First-principles data

orthorhombic Al2CeN3 (space group Cmc2_1), point defect Va_N⁰
functional: DFT (r2SCAN)
M_tot(with vacancy) − M_tot(pristine): 0.08 μ_B